Calculated properties

We ran PET-OMat-S (machine-learned potential) on Cs2FeF6 (cesium iron fluoride) (P-3m1) and found that its lowest optical phonon at the zone centre (negative if imaginary) is -127.8 cm⁻¹.
We ran r2SCAN on the neutral point defect V(Mg) in RbMgAuTe2 (rubidium magnesium gold telluride) (C2/m) (30-site supercell) and found that its mean outward shift of the defect site's first shell of neighbours is -0.176 Å and its largest shift of a host atom is 0.814 Å.
When Sn substituting for Ge (next to 3 Cu and 6 Sc) in ScCuGe (P31m) (1 in 9) is calculated with r2SCAN, the density of states within about 0.4 eV of the Fermi level is 0.201 states/eV per atom.
We ran PBEsol on a (110)-oriented surface of TaCo4Al5 intermetallic (P4/mmm) (film 6.0 angstroms in thickness) and found that its density of states within about 0.2 eV of the Fermi level is 0.913 states/eV per atom.
When the (100) surface of MgLaZn2In (I-4m2) (8.8 Å film) is calculated with r2SCAN (remark: doubtful), the density of states within about 0.2 eV of the Fermi level is 0.565 states/eV per atom.
When a (11-20)-oriented surface of ZrAuGa intermetallic (P63mc) (film 6.5 angstroms in thickness) is calculated with r2SCAN+SOC (remark: doubtful: it includes the strain energy of another functional's geometry), the surface energy is 1.87 J/m2.
When V3FeGaSe8 (vanadium iron gallium selenide) (R3m) is calculated with PBEsol+DMFT, the largest lasting moment of a d shell in the paramagnet is 1.169 μB and the largest instantaneous moment of a d shell is 2.087 μB.
When Rb4BeP2 (R-3m) is calculated with mBEEF, the hole mass (harmonic mean over directions) is 2.218 m_e.
When the point defect Ti(Rh) in CuRhSnSe4 (copper rhodium tin selenide) (Imma) (sublattice concentration 1/4) is calculated with HSE06 (remark: doubtful), the calculated widest gap near the Fermi level is 0.490 eV.
We ran BEEF-vdW on the neutral point defect V(Bi) in Sr2Au3Bi intermetallic (Fmmm) (36-site supercell) and found that its density of states within about 0.4 eV of the Fermi level is 0.393 states/eV per atom.
When the neutral point defect V(Rb) (site 2 of 3) in Rb3BiF6 (rubidium bismuth fluoride) (R3) (30-site supercell) is calculated with r2SCAN+rVV10, the net spin moment of the cell is 1 μB and the largest spin moment on one atom is 0.175 μB.
When MgLi2SiSe4 (I-42m) is calculated with optB88-vdW, the hole mass (harmonic mean over directions) is 1.237 m_e, the shear modulus (Hill average) is 15.74 GPa, the Young's modulus (Hill average) is 41.54 GPa, the elastic constant C11 is 55.98 GPa, the elastic constant C12 is 36.28 GPa and the elastic constant C13 is 29.24 GPa.
We ran r2SCAN on the neutral point defect Mg(Sn) in Mg4Ag3Sn intermetallic (R-3m) (32-atom supercell, elemental reference states) and found that its formation energy is 0.25 eV.
We ran WC on the point defect As(Cu) in Cu2Al3 intermetallic (P-3m1) (sublattice concentration 1/12) (remark: doubtful: it includes the strain energy of another functional's geometry) and found that its substitution energy is 1.28 eV.
When the point defect Zn(Ga) in MgIn9Ga2 intermetallic (P4/mmm) (sublattice concentration 1/4) is calculated with SOGGA, the density of states within about 0.4 eV of the Fermi level is 0.424 states/eV per atom.
We ran HSE06 on a (010)-oriented surface of YNiZn3 intermetallic (P21/m) (film 6.0 angstroms in thickness) and found that its density of states within about 0.2 eV of the Fermi level is 0.388 states/eV per atom.
When a (110)-oriented surface of Sc3Au2Cu intermetallic (P4/mmm) (film 7.0 angstroms in thickness) is calculated with HSE12s, the calculated band gap is 0.00 eV.
We ran PBEsol on the neutral point defect P(Pt) in BaPt2P2 (barium platinum phosphide) (I4/mmm) (25-site supercell) and found that its density of states within about 0.4 eV of the Fermi level is 0.399 states/eV per atom.
We ran HSE06 on a (100)-cut slab of copper niobate (thickness t ≈ 11 Å (ordered-cell indices), Se substitution at the outermost O sites) and found that its magnetic moment is 0.02 μB/atom.
We ran r2SCAN on MgCd2Se2Te (Cmc21) and found that its density is 4.943 g/cm³, its mean distance to the nearest neighbour is 2.649 Å, its lattice constant a is 4.398 Å, its lattice constant b is 22.83 Å, its lattice constant c is 7.155 Å and its mean distance from Cd to its 4 nearest neighbours is 2.742 Å.
When a (110)-cut slab of FeIr4Zn intermetallic (≈8-Å-thick layer) is calculated with LDA (remark: not the ground state), the density of states within about 0.2 eV of the Fermi level is 1.221 states/eV per atom, the spin polarisation near the Fermi level is -0.73 % and the largest spin moment on one atom is 2.625 μB.
When the point defect Ga(B) in cubic boron arsenide (F-43m) (sublattice concentration 1/16) is calculated with HSE06 (remark: doubtful: it includes the strain energy of another functional's geometry), the substitution energy is 0.87 eV.
When the (001) surface of IrPTe (P213) (15.1 Å film) is calculated with PBEsol, the surface energy is 1.32 J/m2.
We ran r2SCAN+D3(BJ) on Sb4Se3Te3 (Cm) and found that its calculated smallest direct gap is 0.239 eV.
We ran HSE06 on the neutral point defect V(Ge) (site 1 of 2) in GeSi2 (P2/m) (48-site supercell) and found that its calculated widest gap near the Fermi level is 0.316 eV and its calculated gap between filled and empty levels is 0.000 eV.
When γ-LiFeO2 (I41/amd) is calculated with r2SCAN+rVV10, the density of states within about 0.2 eV of the Fermi level is 0.086 states/eV per atom, the spin polarisation near the Fermi level is -3.84 % and the largest spin moment on one atom is 4.141 μB. Experiment gives it an ordered moment of 4.5 μB (tetragonal, for Fe, 77 K).
We ran r2SCAN+rVV10 on a (110)-oriented surface of TiNbMnRu intermetallic (F-43m) (film 8.6 angstroms in thickness) (remark: doubtful: a missing or small moment may come from starting with too little spin, or none) and found that its surface energy is 3.16 J/m2.
When Si substituting for As in CaTaAs2 (R-3m) (1 in 14) is calculated with r2SCAN+D3(BJ)-ATM+SOC (remark: doubtful: it includes the strain energy of another functional's geometry), the substitution energy is 1.39 eV.
When a 2D slab of arsenic triselenide (C2/m) (1 layer thick) is calculated with PBEsol+D3, the ionization potential is 5.07 eV.
We ran N12-SX on the (100) surface of MgHg4STe4 (I-4m2) (6.8 Å film) and found that its calculated smallest direct gap is 1.317 eV.
When the point defect W(V) in corundum-type vanadium sesquioxide (R-3c) (sublattice concentration 1/16) is calculated with HSE06, the net spin moment of the cell is 27 μB and the largest spin moment on one atom is 1.664 μB.
We ran PBEsol on the neutral point defect P(As) in InBPAs (Pmm2) (32-site supercell) and found that its density of states within about 0.4 eV of the Fermi level is 0.136 states/eV per atom.